Calculations on the [Ce(H2PO2)(H2O)7]2+ cation in aqueous media (dodecahedral, doublet, ligand bound by 1 O; ligand, in any protonation state: hypophosphite) with B3LYP-D4/C-PCM with no outer waters yield a Ce–O(ligand) bond length of 2.427 Å, a length of the shortest Ce–OH₂ bond of 2.565 Å and a longest Ce–O(aqua) distance of 2.630 Å.
Calculations on interstitial In in amorphous Zr2Al2O7 (charge: +3, configurational average over supercells) with r2SCAN+rVV10 on r2SCAN geometries (remark: not checked against measurements; a learned potential made the glass; a lower path may be missing) yield an Em for migration 10 Å away from the lowest-energy site of 4.03 eV.
Calculations on a surface O atom (bonded to Mo of the adsorbate; 4.3 Å above the adsorbate-free surface's top heavy atom) beside reacted MoF6 (split into F5MoO (with O from the slab, on Hf) and F (on Hf)) on hydroxylated monoclinic HfO2(001) surface (7.6 bridging OH/nm²) (0.95 nm⁻² coverage) with r2SCAN on r2SCAN+rVV10 geometries (remark: other products may be lower) yield a net Bader charge of the oxygen atom in the ground state of -0.70 e.
With r2SCAN on HSE06 geometries, we obtain for Sr_Hf–Y_Hf in HfZrO4 [Pc, no. 7] (polar orthorhombic phase, Hf and Zr in alternate (001) planes, charge 0, spin 1/2, about C1 symmetry, nucleus: Hf with 7 O at 1.96 to 2.25 Å, 3.14 Å from the atom with the most spin) (remark: a lower, rearranged state exists; the isotropic part lacks core polarization) a ¹⁷⁷Hf isotropic hyperfine parameter a_iso of -5.74 MHz and a ¹⁷⁷Hf anisotropic hyperfine parameter b (A∥ = a + 2b) of -0.16 MHz.